DFT results

| Crystal | Space group | System | Functional | Remark | Result |
|---|---|---|---|---|---|
| oxygen vacancy near the GeO₂/Ge(110) interface | - | 0.6 Å into the amorphous GeO2 from interface 1, at a site bonded to 2 Ge | HSE06 | one site in one model; one charge is only metastable; this method missed its lab check | unrelaxed charge transition level (+2 → +1, initial-state geometry) with respect to the valence band top of Ge -0.25 eV; Franck-Condon shift in the final state of the +2 → +1 charge transition 0.27 eV; mass-weighted displacement ΔQ between charge states +2 and +1 4.0 amu^½ Å |
| the product complex of the gas-phase silylation Co(EtCp)2 + SiH4 → Co(EtCp)(SiH3) + EtCpH | - | doublet; EtCpH: 1-ethylcyclopentadiene | ωB97X-D3(BJ) | - | H-C bond distance (bond that forms during the reaction) 1.10 angstrom; Mayer bond order of the H–C bond formed in the reaction 0.92 |
| dimerized Si(100) (2×1) carrying 6.8 Br atoms/nm² on former H sites of an adlayer of one H per dimer atom | - | recoil ejection of SiBr from the surface, kick along the outward normal to the group SiBr as a whole, which has 3 Si-Si bonds to the surface and whose Si lies 2.10 Å below the highest atom, 1.18 nm² cell at 0 K, one trajectory after a recoil of 16.44 eV | r2SCAN molecular dynamics | - | sphere-integrated magnetic moment on the SiBr fragment after 82.05 fs 0.22 Bohr magnetons; sphere-integrated magnetic moment on the SiBr fragment after 96.02 fs 0.28 Bohr magnetons; sphere-integrated magnetic moment on the SiBr fragment after 110.94 fs 0.17 Bohr magnetons; sphere-integrated magnetic moment on the SiBr fragment after 123.7 fs 0.18 Bohr magnetons; sphere-integrated magnetic moment on the SiBr fragment after 139.19 fs 0.22 Bohr magnetons |
| rhombohedral LaAlO₃ | R3̄c, #167 | Y substitutional on Al, with the pure elements as reservoirs | rev-vdW-DF2 with HSE06 band edges | not checked against measurements | formation energy for EF in the middle of the band gap 1.84 eV; preferred defect charge q with the electron chemical potential at mid-gap 0.00 e |
| am-HfO₂ with a surface F concentration of 6.7 at./nm² | - | surface F atom (bonded to Hf, and to Mo of the adsorbate; 2.0 Å below the adsorbate-free surface's top heavy atom) beside intact adsorbed MoO2Cl2, coverage 0.84 per nm² | HSE06 ΔSCF on r2SCAN+rVV10 geometries | its lab check passed, but had no case like this; one small patch, and a learned potential made the glass; the surface is metastable, as it has a lower form; at best metastable, as a reacted form is lower | F 1s BE (vs. E_vac of the adsorbate-free surface, one-point calibration to experiment) 691.16 eV |
| cation–anion codoped Pca2₁ HfO₂ (Y on 6.25% of cation sites, H on 3.12% of anion sites) | - | stress-free, one quasi-random Hf30Y2O62H2 cell, uniform polarization reversal with the polar and spacer layers swapping roles | HSE06 on r2SCAN+rVV10 geometries | not checked against measurements; may be too low, as this method's own top may lie elsewhere; another path to the same state is lower | transition-state energy for polarization switching, relative to the initial polar state 57.5 meV per formula unit |
| InGaZnO4 (R3m) with Ti on 4% of the In sites (4.9×10²⁰ cm⁻³) | - | crystal with Ga and Zn in separate layers, periodic array of neutral dopants, at the undoped r2SCAN lattice, no spin-orbit coupling | r2SCAN | the same calculation in HSE06 missed its lab check | Fermi energy measured from the top of the valence band 2.496 eV; doping-induced increase in optical bandgap 0.754 eV; electron optical effective mass 0.452 mₑ; bare plasma energy 1.22 eV |
| an O vacancy with added 2 H near the interface of amorphous ZrO2 on amorphous Al2O3 | - | 0.1 Å into the amorphous Al2O3 from interface 1 | HSE06 | one site in one model | net spin magnetic moment in charge state -2 0.00 Bohr magnetons |
| a Si dangling bond (backed by three C) with B in place of the Si near the interface of Al2O3 on 4H-SiC(0001) | - | 0.9 Å into the 4H-SiC from interface 1, the Si face, (0001), of 4H-SiC against Al2O3 | HISS | one site in one model; not checked against measurements | passivation reaction energy (negative if exothermic) exchanging atoms with α-rhombohedral B and Si (Fermi level at mid-gap of 4H-SiC) -0.16 eV |
| Mo₃Si | Pm3̄n, #223 | Fe substitutional on Mo | optB86b-vdW on r2SCAN geometries | - | atomic magnetic moment of iron 1.53 Bohr magnetons |
| Al₂O₃/In₀.₅Ga₀.₅As(110) interface with a nearby arsenic vacancy | - | 0.6 Å into the In0.5Ga0.5As from interface 1, the upper (110) face of In0.5Ga0.5As against Al2O3, at a site bonded to 1 Al + 2 Ga + 1 In | HSE06 | one site in one model; one charge is only metastable; this method missed its lab check | (+3/+1) charge transition level above the VBM of amorphous Al₂O₃ 3.85 eV; Ec − E(+3/+1), amorphous Al₂O₃ 1.59 eV; Et − Ev (+2/+1), In₀.₅Ga₀.₅As -0.44 eV; (+2/+1) charge transition level below the CBM of In₀.₅Ga₀.₅As 0.96 eV; (+2/+1) charge transition level above the VBM of amorphous Al₂O₃ 3.66 eV; Ec − E(+2/+1), amorphous Al₂O₃ 1.78 eV |
| β-Si₃N₄(0001) with a mixed termination of 6.0 NH₂ nm⁻² and 6.0 NH nm⁻² | - | etch step (*N)2Si(OH)2 + HF(g) → (*N)SiF(OH)2 + *NH (HF breaking the Si-N back bond; once the site has reacted with 1 H2O; the site also has a dative bond to *NH2), 1.50 nm² cell | r2SCAN+rVV10 | - | Si-F distance at the transition state (a bond that the reaction forms) 2.53 Å; N-H distance at the transition state (a bond that the reaction forms) 1.33 Å; fluorine–hydrogen separation in the transition state for the bond that breaks 1.14 angstrom; silicon–nitrogen separation in the transition state for the bond that breaks 2.06 angstrom; transition-state imaginary frequency ν‡ (lower limit) 402 1/cm |